ZrSnS₃Se (space group P3m1, #156), Ta(Zr) center (site 2 of 2), substitution level 1/6 / r²SCAN+D3(BJ) / lattice parameter a: 3.667 Å / c-axis lattice parameter: 24.04 Å / mean dopant–neighbour distance over the 6 closest atoms: 2.542 Å / relative change in mean atomic volume: -1.414 %
Ti₂C (space group Fd3̄m, #227) / DFT (r2SCAN) / lattice parameter a: 8.621 Å; vs experiment: a = 8.6 Å (ordered carbon vacancies, 33 at.% C)
SrVNiAs₂ (space group I4̄m2, #119), Pt(Ni) center, substitution level 1/5 / DFT (r2SCAN) / lattice parameter a: 3.999 Å / c-axis lattice parameter: 12.51 Å / mean dopant–neighbour distance over the 4 closest atoms: 2.535 Å / relative change in mean atomic volume: 1.196 %
ordered In₂S₁.₅Se₁.₅ (space group Cm, #8), Br(Se) center (site 2 of 3), substitution level 1/9 / DFT (r2SCAN) / lattice parameter a: 13.50 Å / lattice constant b: 4.142 Å / c-axis lattice parameter: 11.46 Å / mean dopant–neighbour distance over the 3 closest atoms: 2.834 Å / relative change in mean atomic volume: 2.310 %
Pb₈SSe₆Te (space group Cmmm, #65) / DFT (r2SCAN) / lattice parameter a: 8.760 Å / lattice constant b: 24.80 Å / c-axis lattice parameter: 4.380 Å
In₂NP (space group P3m1, #156), Si(In) center (site 2 of 6), substitution level 1/18 / DFT (r2SCAN) / lattice parameter a: 3.832 Å / c-axis lattice parameter: 18.91 Å / ⟨d_NN⟩ at the dopant site: 1.743 Å / relative change in mean atomic volume: -1.474 %
Sc₂GaAlN₄ (space group Pm, #6), Zn(Ga) center, substitution level 1/4 / hybrid DFT (HSE06) / lattice parameter a: 4.595 Å / lattice constant b: 3.303 Å / c-axis lattice parameter: 6.676 Å / mean dopant–neighbour distance over the 4 closest atoms: 2.097 Å / relative change in mean atomic volume: 0.953 %
Y₃ScO₆ (space group No. 148), manganese incorporated on the yttrium sublattice, 16.7% Mn / hybrid DFT (HSE06) / lattice parameter a: 9.265 Å / c-axis lattice parameter: 10.77 Å / mean dopant–neighbour distance over the 6 closest atoms: 2.158 Å / relative change in mean atomic volume: -4.085 %